Calculated properties

HISS gives oxygen interstitial defect in amorphous In-Ga-Zn oxide of metal composition In:Ga:Zn = 3:1:2 (at a site where it rests at charge 0 as a peroxide ion, with O bonded to Ga at 1.95 Å, Zn at 2.38 Å, and O bonded to Zn at 1.98 Å, In at 2.40 Å, In at 2.50 Å, Fermi level at the conduction band minimum, against ½O2) (remark: a learned potential made the glass; not checked against measurements, and a related check on crystals missed; a single hole may be bound too weakly; one site in one model; includes a lasting rearrangement of the glass) a formation energy (charge -1) of -0.26 eV.

harmonic transition-state theory on optB88-vdW//rev-vdW-DF2 gives CCCCC* dissociation into CCC* and C2* on Ir(211) (remark: the same calculation in rev-vdW-DF2 missed its lab check on barriers) a log10 of the forward rate constant in s⁻¹ (200 °C) of -1.0, a log10 of the forward rate constant in s⁻¹ (300 °C) of 1.4, a log10 of the forward rate constant in s⁻¹ (400 °C) of 3.0 and a log10 of the backward rate constant in s⁻¹ (300 °C, per site at unit coverages) of -1.4.

r²SCAN predicts that a missing Al atom (VAl) in alpha-Al2O3 in R-3c, rhombohedral (M_tot = 2 μ_B at q = -1, M_tot = 1 μ_B at q = -2, metastable state at q = -1) (remark: less sure for a partly filled level; from an extrapolated curve; such barriers missed their lab check, and real ones can be far lower) has a classical capture barrier from the configuration-coordinate curves (hole capture at charge -2) of 0.10 eV.

r2SCAN-D4//rev-vdW-DF2 predicts that Fe(C5H5)2(cr) (molecular crystal in the P21/c structure, primitive cell of 2 formula units) (remark: the same calculation in rev-vdW-DF2 missed its lab check on differences between like compounds) has a static sublimation energy (no vibrations) of 70.2 kJ/mol, a sublimation enthalpy at 298 K of 65.0 kJ/mol and a D4 dispersion part of the static sublimation energy of 46.7 kJ/mol.

ωB97M-V//ωB97X-D3(BJ) gives the electron-induced dipolar dissociation of gaseous TaCl(OH) into Cl⁻ and Ta(OH)⁺ (remark: not checked against measurements; a ground state's spin is unsure) a thermochemical threshold energy at 0 K of 8.38 eV.

transition-state theory on rev-vdW-DF2//r2SCAN+rVV10 gives the reaction Ru(EtCp)2 → Ru(EtCp)* + EtCp* (Ru(EtCp)2 = bis(ethylcyclopentadienyl)ruthenium) on bare TiN(100) (1.16 nm² cell, gas at 10 Pa) (remark: this method missed its lab check on sticking probabilities; a structure isn't fully relaxed; its electronic state is in doubt; with estimated vibrations) a log10 of the rate constant of the reaction from the adsorbed state in s⁻¹ (250 °C) of -6.4.

LAK on r2SCAN geometries predicts that an In atom (bonded to 5 O; 3.70 Å from the defect) at an O vacancy (charge +2; the missing O was bonded to 1 In and 2 Zn; nearest metals In at 2.2 Å, Zn at 2.4 Å, Zn at 2.5 Å, Ga at 2.7 Å and Ga at 2.8 Å) in amorphous form of InGaZnO4 (remark: such values missed their lab check, which had only other elements; a learned potential made the glass) has a quadrupole coupling C_Q of ¹¹⁵In of 196 MHz.

B2GP-PLYP-D3(BJ)//ωB97X-D3(BJ) predicts that SiI2⁻ formation by electron attachment to gas-phase SiBrI2 with loss of a neutral bromine atom (remark: not checked against measurements) has a thermochemical threshold energy at 0 K of 0.57 eV.

r²SCAN predicts that a lattice N atom given an initial recoil energy in Si3N4 (β-Si3N4 structure, on a threefold axis, bonded to 3 Si, 182-atom cell at 0 K, kicked along [-0.73 0.22 0.51 1], 40° from pointing at a bonded neighbour, on a line that passes 0.4 Å from the Si atom 4.3 Å ahead, one trajectory after a recoil of 15.7 eV) (remark: not checked against measurements) has an energy stored in the relaxed damage of 6.24 eV.

r2SCAN+rVV10 predicts that a C atom (in CH3AlCl; bonded to 3 H and Al) of the adsorbed product of the step N-H* + AlMe2Cl → N-AlMeCl* + CH4 on (NH2 + H)/AlN(10-10) (one Al-NH2 bond per top Al, one N-H bond per top N) (coverage 1.08 × 10¹⁴ cm⁻²) (remark: the product may have lower forms) has a shortest bond length C-H of 1.09 Å, a longest bond length C-H of 1.10 Å, a bond length C-Al of 1.97 Å and a height above the adsorbate-free surface's top heavy atom of 1.4 Å.

ωB97M-V//ωB97X-D3(BJ) gives the gas-phase dissociative electron attachment e⁻ + Cu(NEtMe) → Cu⁻ + NEtMe (remark: not checked against measurements) a thermochemical threshold energy at 0 K of 0.81 eV.

r²SCAN predicts that Sn on the P site (SnP) in zinc blende AlP (charge state -1) has an on-site force constant of Sn (in any direction) of 12.5 eV/Å².

r2SCAN+rVV10 predicts that an isolated Au atom on suspended single-layer h-BN containing a V_B, strained 4% biaxially in tension (remark: not checked against measurements; assumes that the spin changes freely; leaving the opening costs more) has a barrier to pass through the sheet from where it lands of 0.64 eV.

r2SCAN-D4//ωB97X-D3(BJ) predicts that gaseous RhI3 (name: rhodium triiodide) (remark: not checked against measurements; a ground state's spin is unsure; not a one-electron transition, so may not be a spectrum's first strong band; probably a little low, as the bonds to iodine come out too short) has an anion vertical detachment energy of 3.72 eV.

HSE predicts that near-interface H interstitial in Si3N4/Si(001) (1.0 Å deep in the Si from interface 1, bonds to 1 N at charge +1 vs. 1 Si at charge -1) (remark: one site in one model; a metastable level; this method missed its lab check; includes rebonding) has a mass-weighted displacement ΔQ between the charge states (0/-1) of 7.4 amu^½ Å.

transition-state theory on r2SCAN+rVV10 gives the reaction MoCl5 → MoCl4* + Cl* at a full inhibitor layer of imidazole (bound by imidazole → C3H3N2* + ½ H2; 5.9 per nm²), less one molecule per cell, on clean Mo(110) surface (1.54 nm² slab cell, gas phase at 10 Pa) (remark: not checked against measurements; each molecule is taken to wait as the bound ion; the adsorbed precursor is ionized, so this holds only at about one per cell; the product can fall back, so it assumes a further step that takes 1 s; with estimated vibrations) a log10 of the net rate per site in s⁻¹, ignoring competing reactions (250 °C) of -3.3, a log10 of the net rate per site in s⁻¹, ignoring competing reactions (400 °C) of -2.8 and a log10 of the net rate per site in s⁻¹, ignoring competing reactions (550 °C) of -2.5.

r2SCAN+rVV10 gives CH2 adsorbed on fluorinated monoclinic HfO2(-111), with 18.3 F per nm² (coverage 0.76 per nm², intact) (remark: not checked against measurements; the surface is metastable, as it has a lower form; a bond of the surface opens) an adsorption energy (negative if bound) of -1.98 eV.

r2SCAN+rVV10 predicts that rutile-structured TiO2 with 2 yttrium substituted for titanium and 1 missing oxygen atom per 8 formula units (lowest-energy configuration found, (001) film under 0% biaxial strain, space group Imm2) (remark: not checked against measurements) has a strain energy relative to the stress-free cell of 0.0 meV per formula unit and a mean in-plane stress (positive if tensile) of 0.0 GPa.

PBEsol + Landauer transport gives Ag at a (10-12)[1-210] STGB in hcp Ru (taking the place of ruthenium atoms, 5.84 solute atoms per square nanometre) (remark: the same calculation in r2SCAN missed its lab check on pure metals' clean boundaries; may not be converged) a specific resistance added to the clean boundary's of 0.316 fΩ m², a specific resistance of 0.860 fΩ m², a mean electron reflection probability of 59.8 % and a Landauer conductance per area of 0.6958 ×10¹⁵ S/m².

r2SCAN+rVV10//rev-vdW-DF2 predicts that CHCHC on the Al-terminated (001) surface of θ-phase CuAl2 (remark: the same calculation in rev-vdW-DF2 missed its lab check) has a formation energy (against CH4(g) and H2(g)) of 4.22 eV.

B2GP-PLYP-D3(BJ)//ωB97X-D3(BJ) gives the gas-phase dissociative ionization e⁻ + HfF4(OMe2) → HfF3(OMe2)⁺ + F + 2 e⁻ (remark: not checked against measurements) a thermochemical threshold energy at 0 K of 12.58 eV.

r2SCAN+rVV10 gives non-polar orthorhombic Hf0.5Zr0.5O2 (space group Pbcn) doped with 3.12 cat.% Pb and charge-balanced by oxygen vacancies on 1.56% of oxygen sites (0 GPa, Zr16Hf15PbO63 quasirandom supercell, single configuration) a volume per cation site of 36.60 Å³.

r²SCAN gives an interstitial Cd atom (Cd_i) in diamond cubic Si (M_tot = 1 μ_B at q = +1, M_tot = 0 μ_B at q = 0, metastable state at q = +1) (remark: one charge is never the lowest (negative U); one charge would lose its carrier to a band; such values missed their lab check) a relaxation energy (charge 0, from the geometry of charge +1) of 0.54 eV.

PBE0-D3(BJ)//ωB97X-D3(BJ) gives the gas-phase dissociative electron attachment e⁻ + Hf(NH2)2(NMe2) → Hf(NH2)2⁻ + NMe2 (remark: not checked against measurements) a thermochemical threshold energy at 0 K of 3.64 eV.

transition-state theory with Eckart tunneling on ωB97M-V//ωB97X-D3(BJ) gives the gas-phase reaction Al(CH3CH(CH3)O)(CH3)2 + SiH(OSiH3)3 → AlH(CH3CH(CH3)O)(CH3) + Si(CH3)(OSiH3)3 (second reactant: a molecular model of a hydride; surface modeled: silica) (remark: not checked against measurements) a log10 of the reaction probability per collision (100 °C, high-pressure limit) of -21.1, a log10 of the reaction probability per collision (200 °C, high-pressure limit) of -18.4, a log10 of the reaction probability per collision (300 °C, high-pressure limit) of -16.5 and a log10 of the reaction probability per collision (400 °C, high-pressure limit) of -15.2.

HSE06 (partly with r2SCAN force constants) + T-matrix and Boltzmann transport predicts that substitutional Si (SiC) in diamond (C) (neutral, defect concentration 1 × 10²⁰ cm⁻³) (remark: the same calculation in r2SCAN missed its lab check) has a mean phonon-defect scattering rate from the force-constant change alone (4 THz) of 0.071 ns⁻¹, a mean phonon-defect scattering rate from the force-constant change alone (6 THz) of 0.37 ns⁻¹, a mean phonon-defect scattering rate from the force-constant change alone (8 THz) of 1.3 ns⁻¹, a mean phonon-defect scattering rate from the force-constant change alone (12 THz) of 7.9 ns⁻¹, a mean phonon-defect scattering rate from the force-constant change alone (16 THz) of 61 ns⁻¹ and a mean phonon-defect scattering rate from the force-constant change alone (24 THz) of 71 ns⁻¹.

a collision-limit estimate on CCSD(T)//PBE0-D3(BJ) predicts that the gas-phase reaction TiCl3(NH2) → TiCl3 + NH2 (remark: not checked against measurements) has a log10 of an upper bound on the high-pressure rate constant in s⁻¹ (200 °C) of -19.6, a log10 of an upper bound on the high-pressure rate constant in s⁻¹ (300 °C) of -13.2 and a log10 of an upper bound on the high-pressure rate constant in s⁻¹ (400 °C) of -8.7.

PBEsol ΔSCF on r2SCAN+rVV10 geometries predicts that a surface Zr atom (bonded to 6 O, and to S of the adsorbate; 1.8 Å below the adsorbate-free surface's top heavy atom; one of 2 alike) beside reacted H2S (split into SH (on Zr) and H (on O)) on monoclinic ZrO2(-111) hydroxylated to 4.5 bridged OH groups/nm² (coverage 0.75 × 10¹⁴ cm⁻²) (remark: its lab check passed, but had no case like this; its calibration, in a metal, may not carry over; other products may be lower; less sure for a transition metal in a compound) has a core-level Zr 3d5/2 binding energy (from the vacuum level of the adsorbate-free surface, calibrated to one measured line) of 185.78 eV.

B2GP-PLYP-D3(BJ)//ωB97X-D3(BJ) predicts that the gas-phase dissociative electron attachment e⁻ + Ir(C5Me5)(CO)2 → Ir(CO)2 + C5Me5⁻ (remark: not checked against measurements) has a thermochemical threshold energy at 0 K of 3.26 eV.

RPBE predicts that a lone Ru adatom on the Pb-alloyed Cu(100) surface, with Pb in 25% of top-layer sites (remark: not checked against measurements; the adatom is metastable, as it's lower once it enters or rearranges the surface; it may sink or react before it hops; the added element's arrangement is assumed) has a hopping diffusion barrier in the easiest direction of 0.558 eV and a barrier for exchange with a surface atom of 0.221 eV.

r2SCAN-D4//ωB97X-D3(BJ) gives the gas-phase dissociative electron attachment e⁻ + ZrCl3 → ZrCl2⁻ + Cl (remark: not checked against measurements) a thermochemical threshold energy at 0 K of 3.96 eV.

ωB97X-D3(BJ) predicts that gaseous Ni(NH2)2⁺ (doublet, cation of: diamidonickel) (remark: a ground state's spin is unsure) has a Hirshfeld charge on the Ni atom of 0.51 e, a least positive Hirshfeld charge on one amido ligand of 0.17 e, a most positive Hirshfeld charge on one amido ligand of 0.32 e, a Hirshfeld spin population on the Ni atom of 1.20, a lowest Hirshfeld spin population on one amido ligand of -0.81 and a highest Hirshfeld spin population on one amido ligand of 0.61.